[DFT-LDA] FeCo₂Ni₂ in R3m, #160 (remark: doubtful: it includes the strain energy of another functional's geometry): ΔHf = 0.0 eV per atom
[DFT (PBEsol)] Cd₂Hg₂SeTe₃ in Amm2, #38: theoretical bandgap = 0.0 eV